According to DFT-r2SCAN, IrCu₃Zn [P2₁/m] has a mean Bader charge (Ir) of -0.74 e, a mean Bader charge (Cu) of 0.12 e and a mean Bader charge (Zn) of 0.37 e.
At the r2SCAN shifted to the HSE06 gap + SOC level, SrPbBr₂F₂ [P4mm] shows an onset of direct absorption at 1 per μm of 3.89 eV, a calculated onset above band gap of 0.07 eV, an onset of direct absorption at 10 per μm of 4.30 eV, a direct absorption at 589 nm of 0.00 per μm and an efficiency of an ideal solar cell 0.5 μm thick by direct absorption of 0.1 %.